fluorite-type cobalt disilicide, iridium atom occupying a silicon lattice site, substituted fraction x = 1/32 / vdW-DF3-opt1 / D(E) averaged from about 0.4 eV below to about 0.4 eV above E$_{F}$: 0.368 states/eV per atom
HfZr3Sb2As2 in P3m1, neutral Hf-on-Sb antisite (next to 3 Hf and 3 Zr), 32-atom cell / r²SCAN / D(E) averaged from about 0.4 eV below to about 0.4 eV above E$_{F}$: 0.495 states/eV per atom
Pt$_{11}$Al$_{5}$ in P2/m, neutral missing aluminum atom (next to 2 Al and 10 Pt), 32-atom simulation cell / HSE / D(E) averaged from about 0.4 eV below to about 0.4 eV above E$_{F}$: 0.370 states/eV per atom
Sc$_{2}$IrCo in Fm$\bar{3}$m / HSE / D(E) averaged from about 0.4 eV below to about 0.4 eV above E$_{F}$: 0.351 states/eV per atom / spin polarization ratio near the Fermi energy: -18.08 % / maximum spin magnetic moment on a single atom: 1.571 Bohr magnetons
CeRuSi$_{3}$ in I4mm, palladium atom occupying a ruthenium lattice site, substituted fraction x = 1/5 / HSE / D(E) averaged from about 0.4 eV below to about 0.4 eV above E$_{F}$: 0.525 states/eV per atom
NiAs-type IrSn in P6$_{3}$/mmc, zirconium atom occupying a tin lattice site, 12.5% Zr doping / r2SCAN+SOC / D(E) averaged from about 0.4 eV below to about 0.4 eV above E$_{F}$: 0.495 states/eV per atom
Nb$_{10}$Si$_{7}$ in P$\bar{3}$1m, neutral missing niobium atom (site 2 of 3), 34-atom simulation cell / r2SCAN-L (remark: doubtful: the average over energy may be far from the value at the Fermi level itself, and can even change the other way) / D(E) averaged from about 0.4 eV below to about 0.4 eV above E$_{F}$: 0.513 states/eV per atom
HfTiC2 in R3m / GGA-PBEsol / D(E) averaged from about 0.4 eV below to about 0.4 eV above E$_{F}$: 0.162 states/eV per atom
Li$_{2}$IrBr$_{2}$Cl$_{4}$ in P$\bar{1}$ / rev-vdW-DF2 / D(E) averaged from about 0.4 eV below to about 0.4 eV above E$_{F}$: 0.652 states/eV per atom / ΔE$_{mix}$ vs. R$\bar{3}$ Li$_{2}$IrCl$_{6}$ and R$\bar{3}$ Li$_{2}$IrBr$_{6}$: -0.806 meV atom⁻¹
Hf2Ni3CuAl2 in P3m1, Fe substituting for Ni (next to 3 Al, 1 Cu, 4 Hf and 3 Ni), 8.33% Fe / GGA-PBEsol / D(E) averaged from about 0.4 eV below to about 0.4 eV above E$_{F}$: 0.584 states/eV per atom
delta-AuSn in P6$_{3}$/mmc, gallium atom occupying a gold lattice site, 25% Ga doping / r²SCAN / D(E) averaged from about 0.4 eV below to about 0.4 eV above E$_{F}$: 0.380 states/eV per atom
Sc3TiIr4 in P4/mmm, neutral Ir vacancy (next to 6 Ir, 4 Sc and 4 Ti), 32-atom cell / GGA-PBEsol / D(E) averaged from about 0.4 eV below to about 0.4 eV above E$_{F}$: 0.514 states/eV per atom
α-tantalum hemicarbide / optPBE-vdW / D(E) averaged from about 0.4 eV below to about 0.4 eV above E$_{F}$: 0.285 states/eV per atom
Y2CuZn4Ga3 in P-4m2 / HISS / D(E) averaged from about 0.4 eV below to about 0.4 eV above E$_{F}$: 0.261 states/eV per atom
Ba$_{3}$Zr$_{2}$TaO$_{9}$ in P$\bar{3}$m1, nitrogen atom occupying an oxygen lattice site (next to 2 Zr), substituted fraction x = 1/18 / HSE / D(E) averaged from about 0.4 eV below to about 0.4 eV above E$_{F}$: 0.139 states/eV per atom
Cu2SiSe4 in I-42m, neutral Cu-on-Si antisite, 35-atom cell / r²SCAN / D(E) averaged from about 0.4 eV below to about 0.4 eV above E$_{F}$: 0.707 states/eV per atom